Computed values

Crystal  System  Theory  Remark  ¹⁷O quadrupolar coupling constant C_Q [MHz]  Quadrupolar asymmetry parameter η_Q
amorphous InGaZnO4 (cooled at 3 K/ps)  O atom (bonded to 1 In and 2 Ga at 1.82 to 2.22 Å), defect-free, quenched sample 8  DFT-r2SCAN  such values missed their lab check; a learned potential made the glass  4.98  0.53